Calculated properties

## carbon (C) in Fd-3m, substitutional magnesium dopant, net spin moment: 3 μB for charge +1, 2 μB for charge 0
HSE06 + one-dimensional multiphonon theory results
remark: other routes probably dominate; such values missed their lab check badly, and real capture can be far faster
direct multiphonon capture cross-section at 300 K (hole capture at charge 0): 6e-23 cm²
direct multiphonon capture cross-section at 150 K (hole capture at charge 0): 6.3e-23 cm²
direct multiphonon capture cross-section at 450 K (hole capture at charge 0): 1e-22 cm²
direct multiphonon capture coefficient at 300 K (hole capture at charge 0): 9e-16 cm³/s
activation energy of the capture cross-section near 300 K (hole capture at charge 0): 0.02 eV

## cubic scandium oxide, diffusion of scandium-site hafnium via scandium vacancies, path: the lowest for long-range travel, charge -2
r2SCAN meta-GGA results
remark: not checked against measurements
migration barrier: 3.18 eV
migration volume (positive if pressure raises the barrier): -3.3 Å³
slope of the migration barrier with tensile biaxial strain in the (001) plane (minimum over orientations): -114 meV/%
slope of the migration barrier with tensile biaxial strain in the (001) plane (maximum over orientations): 167 meV/%
slope of the migration barrier with tensile strain under uniaxial stress along [110] (minimum over orientations): -95 meV/%
slope of the migration barrier with tensile strain under uniaxial stress along [110] (maximum over orientations): 133 meV/%

## reactant complex of the gas-phase protolysis ScCp2Cl + CH3OH → Sc(CH3O)CpCl + CpH, spin multiplicity 1
PBE0-D3(BJ)//ωB97X-D3(BJ) results
remark: not checked against measurements
enthalpy at 298 K relative to the separated reactants: -74.9 kJ/mol

## gas-phase dissociative electron attachment e⁻ + Ti(NHMe)(NMe2)3 → Ti(NHMe)(NMe2)2⁻ + NMe2
PBE0-D3(BJ)//ωB97X-D3(BJ) results
remark: not checked against measurements; a ground state's spin is unsure
thermochemical threshold energy at 0 K: 3.22 eV